* TiN(100) with 2 O substituted for each N at 11.2 per nm², from the bare surface, recoil ejection of Ti from the surface, titanium at a depth of 0.44 Å from the slab's highest atom, attached through 5 Ti–O bonds, recoiling perpendicularly outward, 0 K, 0.71 nm² cell: r²SCAN average Ti-O bond length to the surface before the kick 2.04 Å, q_Bader of the kicked Ti (before the kick) 2.09 e, mean partial charge from Bader analysis on the oxygen attached to it before momentum transfer -1.18 e
* SiGe (F-43m) with Zn on 6.25% of the Si sites (1.5×10²¹ cm⁻³), ordered alloy, periodic array of neutral dopants, at the undoped r2SCAN lattice, no spin-orbit coupling: r²SCAN (remark: the same calculation in HSE06 missed its lab check) calculated energy gap change due to doping, between the band edges of host character -0.227 eV
* W(110)/Al₀.₆₇Sc₀.₃₃N(0001)/Pt(111) capacitor, listed top to bottom, with wurtzite Al₀.₆₇Sc₀.₃₃N, short-circuited, 8 cation planes thick, ordered alloy with zigzag chains of the rarer cation, fcc Pt and bcc W strained to fit the film, abrupt single-domain model, polarized toward the top interface: PBEsol on r2SCAN+rVV10 geometries (remark: not checked against measurements; an electrode reconstructed) out-of-plane electric field Ez inside the film (negative if antiparallel to P) -1.9 MV/cm
* wurtzite AlN, C–Hf defect pair (C_N–Hf_Al), energetically preferred configuration in each charge state: HSE (remark: not checked against measurements) relaxation volume ΔV_rel of the -1 charge state, Fermi energy at the valence band edge 13.5 Å3, relaxation volume of the defect with charge -1, electron chemical potential at the CBM 6.5 Å3, slope of defect formation energy vs. (001) biaxial tensile strain, charge state -1, Fermi level at VBM -429 meV/%, strain derivative of the defect formation energy for uniaxial stress along [100] (tensile strain positive), charge state -1, EF at the VBM, minimum over defect orientations -156 meV/%, max ∂E_form/∂ε for [100] uniaxial stress, tension positive, maximum taken over orientations, charge state q = -1, εF = VBM -145 meV/%